Simulation summary

1. a-Ta16.1Al6.3W5.7Ti1.8O70.2: r2SCAN+rVV10 (remark: a learned potential made the glass) density (d) 6.151 g/cc, Young's modulus (Y) 72.8 GPa, mean coordination of the cations 5.16, mean bond distance 1.895 Å, energy of formation ΔEf -2.87 eV per atom
2. amorphous Ta62Hf20Y18 oxide: DFT (r2SCAN) (remark: a learned potential made the glass) low-frequency dielectric constant 19.8
3. amorphous In39Sn39Ge22 oxide: DFT (r2SCAN) (remark: a learned potential made the glass) low-frequency dielectric constant 13.4
4. a-W0.62Mo0.38: DFT (r2SCAN) (remark: a learned potential made the glass) density (d) 15.29 g/cc, average coordination number 12.8, mean bond distance 2.886 Å, energy of formation ΔEf 0.399 eV per atom
5. non-crystalline Si0.61Al0.24La0.15O1.805: r2SCAN+rVV10 (remark: a learned potential made the glass) density (d) 3.145 g/cc, Young's modulus (Y) 68.6 GPa, mean coordination of the cations 4.47, mean bond distance 1.868 Å, energy of formation ΔEf -3.15 eV per atom
6. a-Co0.78P0.22: DFT (r2SCAN) (remark: a learned potential made the glass) density (d) 8.051 g/cc, average coordination number 11.9, mean bond distance 2.481 Å, energy of formation ΔEf -0.125 eV per atom
7. non-crystalline In0.71Ga0.14Sn0.08Zn0.07O1.505: r2SCAN+rVV10 (remark: a learned potential made the glass) density (d) 6.663 g/cc, Young's modulus (Y) 108 GPa, mean coordination of the cations 5.47, mean bond distance 2.116 Å, energy of formation ΔEf -1.80 eV per atom
8. amorphous As50S50: r2SCAN with HSE06's shift (remark: a learned potential made the glass; this method failed a lab check: Tauc gap, between like materials) calculated E_Tauc 1.78 eV